Simulation summary

formula	symmetry	functional	crystallographic density D$_{x}$ [g/cm³]	mean nearest-neighbor separation [Å]	a [Å]	cell parameter along the c axis [Å]	average nearest-neighbor distance at the 6-coordinate Ti site [Å]
TiSn2Se6	P-3m1	PBE+D3(BJ)	5.860	2.666	3.736	17.80	2.598